Simulation summary

With PBEsol, we obtain for Cu₈Ge [I4/mmm, #139] an electronic DOS in a window of about ±0.2 eV centered on the Fermi energy of 0.292 states/eV per atom. Calculations on Ga replacing Si (GaSi) (next to 4 Pt, 3 Si and 3 Ti) in PtTiSi₂ [Pmn2₁, #31] (sublattice concentration 1/16) with HSE06 (remark: doubtful: it includes the strain energy of another functional's geometry) yield a substitution energy E_sub of -0.4 eV. With r²SCAN, we obtain for the (101̄0) face of Bi₂InPd₆ [P6̄2m, #189] (6.5 Å thin film) an electronic DOS in a window of about ±0.2 eV centered on the Fermi energy of 0.488 states/eV per atom. With HSE06, we obtain for a (100) slab of Pt₂CoZr (~8 Å thick ({110} of the parent tetragonal lattice), outermost Co replaced by Fe) a vacuum work function of 4.3 eV. Calculations on a (101) film of TaAl6 (about 8 Å thick ({771} on the underlying cubic axes), with Ga for the outermost Al) with HSEsol yield a vacuum work function of 4.1 eV. With PET-OMat-S (machine-learned potential), we obtain for Co₃Fe₂Ge [P3̄m1, #164] a bulk modulus K of 168 GPa. Calculations on the (100) face of PdSr₃Ba₂ [Immm, #71] (11.0 Å thin film) with HSE06 yield an electronic DOS in a window of about ±0.2 eV centered on the Fermi energy of 0.881 states/eV per atom. With r²SCAN, we obtain for ordered ZnS₀.₂₅Te₀.₇₅ [P4̄3m, #215] a formation energy of -0.6 eV/atom.